Computed values

We ran transition-state theory on optB88-vdW//r²SCAN+rVV10 on the reaction [C3H4F3S]* + MoCl5 → Cl* + [C3H4F3S]MoCl4 at a full inhibitor layer of CF3C2H4SH (bound by CF3C2H4SH + NH2* → C3H4SF3* + NH3; 3.4 per nm²), less one molecule per cell, on amorphous Si3N4 surface with 4.3 NH2 nm⁻² and 4.3 NH nm⁻² (A = 1.16 nm², P = 10 Pa) (remark: not checked against measurements; its edge-sharing tetrahedra may be unusually reactive; one patch of a glass that a learned potential made; the reference layer relaxed to a lower form; the slab has a lower form; with estimated vibrations) and found that its log10 of the rate constant from the adsorbed state in s⁻¹ at 400 °C is 4.4. When the reaction O-H* + HfCp2Me2 → O-Hf(C5H5)Me2* + CpH (HfCp2Me2 = bis(cyclopentadienyl)dimethylhafnium) at a full inhibitor layer of trimethoxy(propyl)silane (bound by Si(nPr)(OMe)3 + H* → SiC5H13O2* + CH4O; 2.5 per nm²), less one molecule per cell, on amorphous HfO2 film surface with an areal OH density of 6.7/nm² (A = 1.19 nm², P = 10 Pa) is calculated with transition-state theory on rev-vdW-DF2//r²SCAN+rVV10 (remark: not checked against measurements; from a constrained structure, not a true saddle; one patch of a glass that a learned potential made; with estimated vibrations), the log10 of the rate constant from the adsorbed state in s⁻¹ at 250 °C is -15.6.